bare Mo(110), surface Mo atom (bonded to H and 10 Mo, and to Si of the adsorbate; level with the adsorbate-free surface's top heavy atom; one of 2 alike) beside intact adsorbed SiH3, coverage 0.89 per nm² / PBEsol ΔSCF on r²SCAN+rVV10 geometries (remark: its lab check passed, but had no case like this; at best metastable, as a reacted form is lower) / Mo 3d5/2 core-level binding energy relative to E$_{F}$ (calibrated against one experimental peak): 227.65 eV / Mo 3d5/2 relative binding energy (substrate line set to zero): -0.25 eV